Calculated properties

* vacuum-separated HfO2 (110) slab containing 8 cation planes and constructed from the non-centrosymmetric orthorhombic structure (space group Pca2_1), polarization along c, NH3 adsorbed on both sides, 3 per side per 36 Å² surface cell: r2SCAN+rVV10 (remark: not checked against measurements) effective coordination number in cation layer 1 (counted from the surface, mean of both faces) 6.4, effective coordination number in cation layer 2 (counted from the surface, mean of both faces) 6.7, effective coordination number in cation layer 3 (counted from the surface, mean of both faces) 6.8, effective coordination number in cation layer 4 (counted from the surface, mean of both faces) 6.8
* unsupported 5-cation-layer Hf0.5Zr0.5O2 (-111) slab cleaved from the monoclinic P21/c phase, Hf and Zr on alternating planes, each surface covered with 5 H2O per 44 Å² cell: r2SCAN+rVV10 (remark: not checked against measurements; some molecules are loosely bound and turn easily; sensitive to the arrangement of H) effective coordination number in cation layer 1 (counted from the face with the higher vacuum level) 6.7, effective coordination number in cation layer 2 (counted from the face with the higher vacuum level) 6.8, effective coordination number in cation layer 3 (counted from the face with the higher vacuum level) 6.7, effective coordination number in cation layer 4 (counted from the face with the higher vacuum level) 6.7, effective coordination number in cation layer 5 (counted from the face with the higher vacuum level) 6.7
* free-standing (101) slab of nonpolar orthorhombic (Pbcn) ZrO2 with 8 cation layers, indices for (a, b, c) = (5.0, 5.6, 5.2) Å, 3 H2O(ads) per 41 Å² on each side: r2SCAN+rVV10 (remark: not checked against measurements; the Pbcn crystal isn't quite a minimum) effective coordination number in cation layer 1 (counted from the surface, mean of both faces) 5.9, effective coordination number in cation layer 2 (counted from the surface, mean of both faces) 6.0, effective coordination number in cation layer 3 (counted from the surface, mean of both faces) 5.6, effective coordination number in cation layer 4 (counted from the surface, mean of both faces) 5.7